## Ni3Ru3Mo2NbW3 [P-1, #2]
r2SCAN results
mean distance from Nb to its 12 nearest neighbours: 2.721 Å

## TaNbPt10 [C2/m]
r2SCAN results
mean distance from Nb to its 12 nearest neighbours: 2.775 Å
mean distance from Ta to its 12 nearest neighbours: 2.773 Å